| Formula | Case | Theory | Remark | Trap energy ET − EV for the +1/-1 transition, with respect to the a-InGaZnO₄ valence band [eV] |
|---|---|---|---|---|
| missing O atom with F added, near the boundary of amorphous SiO₂ on amorphous InGaZnO₄ (model 2) | d_int = 1.7 Å (in a-SiO₂, from interface #1) | HISS | one site in one model; a nearby site is lower; a lower state of another sort isn't counted; includes a wider rearrangement of the stack; the same calculation in HSE06 missed its lab check | 3.35 |